First-principles data

DFT (PBEsol) gives a nanosheet of MoS₂ (+1.6% biaxial strain in its plane) a mean nearest-neighbour distance of 2.402 Å, a thickness excluding van der Waals radii of 3.085 Å, a shortest Mo–neighbor distance in the first coordination shell of 2.402 Å and a longest Mo bond length in the first coordination shell of 2.402 Å.